Simulation summary

Calculations on alpha-Sr<sub>2</sub>VO<sub>4</sub> (-1.5% biaxial strain parallel to (001)) with HSE06 hybrid DFT yield a total magnetic moment per atom of 0.1 μB/atom.

With r2SCAN+SOC, we obtain for Fe<sub>2</sub>CrCSn in P4/mmm (-2% biaxial strain parallel to (001)) an electronic DOS in a window of about ±0.2 eV centered on the Fermi energy of 0.636 states/eV per atom, a largest local magnetic moment (spin contribution) of 1.666 μB and a magnitude of the largest atomic orbital magnetic moment of 0.026 μB.

With r2SCAN+D3(BJ), we obtain for W2SSe3 in P3m1 a C33 of 54.82 GPa, a C44 of 17.64 GPa and a ν<sub>VRH</sub> of 0.207.

With GW (G0W0 from r2SCAN), we obtain for NaF<sub>5</sub> in I4<sub>1</sub>/amd (pressure: 20 GPa) a strong-absorption edge at α = 10 × 10⁴ cm⁻¹ of 2.024 eV, a reflectance at 589 nm of 63.53 %, a 589 nm refractive index of 8.598, an extinction coefficient at 589 nm of 1.475, a 193 nm refractive index of 0.206 and an extinction coefficient at 193 nm of 0.888.

With r2SCAN meta-GGA, we obtain for InAl<sub>11</sub>O<sub>17</sub> in P6<sub>3</sub>/mmc an a of 5.597 Å, a c-axis length of 22.86 Å, a theoretical density of 3.661 g cm⁻³, a mean distance to the closest neighbouring atom of 1.830 Å, a minimum first-shell coordination distance d<sub>min</sub> of Al of 1.709 Å and a distance from aluminum to the furthest atom in its first coordination sphere of 2.032 Å. Experiment gives InAl11O17 (P63/mmc) a = 5.599, c = 22.9 Å (beta alumina, ideal formula; beta alumina normally has excess cation).

With HSE06 hybrid DFT, we obtain for Sn<sub>3</sub>Mg<sub>2</sub>Se<sub>2</sub>Te<sub>3</sub> in Immm (+1.5% biaxial strain parallel to (001)) a volume per atom of 28 Å^3/atom.

Calculations on TaW<sub>2</sub>Mo<sub>8</sub> in C2/m with optB86b-vdW yield an electronic DOS in a window of about ±0.4 eV centered on the Fermi energy of 0.560 states/eV per atom.

Calculations on MgPbMo<sub>2</sub>O<sub>8</sub> in I-4 with DFT (PBEsol) yield a formation energy of -2.1 eV/atom.